Computed values

Task: estimate the DFT-r2SCAN result for orthorhombic B2O3 (Cmcm).
Answer: incompressibility 51 GPa
When B2O3 (amorphous) is measured, the bulk modulus is 12.1 GPa (293 K).

Q: What does DFT-HSE06 give for monoclinic BiF6NaTl2 (C2/c)?
A: The calculated Eg^dir is 5.32 eV.

Task: estimate the r2SCAN+rVV10 result for monoclinic MgTe9 (C2).
Answer: heat of formation -0.17 eV/atom

Task: estimate the DFT-r2SCAN result for Li2PdGa (F-43m).
Answer: minimum over directions of the r2SCAN phonon-limited resistivity ρ at 300 K 8.81 uOhm cm, ratio of the largest to the smallest principal resistivity calculated with r2SCAN 1.00, ρph(77 K) from Ziman's formula with r2SCAN 1.46 uOhm cm, phonon-limited (1/ρ)(dρ/dT) at T = 300 K from r2SCAN 0.370 % per K, τ_Drude (300 K, r2SCAN) 9.6 fs and intraband plasma energy at the r2SCAN level 7.60 eV

Task: estimate the r2SCAN+rVV10 result for triclinic I2PRe2S4(001) surface (P-1).
Answer: ionization potential 5.99 eV

Q: What does DFT-HSE06 give for Cs2NiSe16 (P-4b2)?
A: The calculated Eg^dir is 1.70 eV.

Q: What does Slack's formula on r2SCAN's elastic constants give for rhombohedral Al10MgO16 (R3m)?
A: The Slack-model lattice thermal conductivity κL at 300 K is 12.8 W/m-K.

Q: What does r2SCAN+U give for cubic O8W3Zn2 (P213)?
A: The average volume per atom is 11.6 A^3/atom.